DFT results

1. the reaction O3* → O2* + O* on Ru(0001) precovered with 1.3 (Cp) per nm², 1.59 nm² cell: rev-vdW-DF2 (remark: this method missed its lab check on clean surfaces' barriers; an adsorbed state may be short-lived; it may split as it lands; no saddle, as the path falls straight to the products; a reactant or product has no intact minimum; further bonds break past the saddle) E_max(proposed path) − E(separately adsorbed products) 3.19 eV
2. reaction Al(CH3)3* → Al(CH3)2* + CH3* on Al/Ni-terminated NiAl(110) precovered with 8.5 CO per nm², 0.94 nm² of surface per periodic cell: r2SCAN+rVV10//rev-vdW-DF2 (remark: the same calculation in rev-vdW-DF2 missed its lab check on clean surfaces' barriers; the barrier may be far too high, as the top wasn't joined to the reactant; no saddle, as the path falls straight to the products) E_max(proposed path) − E(separately adsorbed products) 0.41 eV
3. dissociation of adsorbed MoO2I2 into adsorbed MoO2I and I on O-precovered Mo(110) (10.7 O atoms per nm²), 1.12 nm² of surface per periodic cell: optB88-vdW//rev-vdW-DF2 (remark: the same calculation in rev-vdW-DF2 missed its lab check on clean surfaces' barriers; the layer rearranges into a higher form than its reference, and a lower one may exist; the layer has a lower arrangement that the search missed; the barrier may be far too high, as the path may not begin at the reactant's lowest pose; no saddle was found on the path) E_max(proposed path) − E(separately adsorbed products) 1.01 eV
4. the reaction O3* → O2* + O* on Rh(111) precovered with 1.9 acac per nm², 1.57 nm² cell, acac: acetylacetonate: rev-vdW-DF2 (remark: this method missed its lab check on clean surfaces' barriers; the layer rearranges into a higher form than its reference, and a lower one may exist; no saddle, as the path falls straight to the products; a reactant or product has no intact minimum) E_max(proposed path) − E(separately adsorbed products) 2.42 eV, energy of the highest point on the proposed path relative to the gas-phase reactant -2.86 eV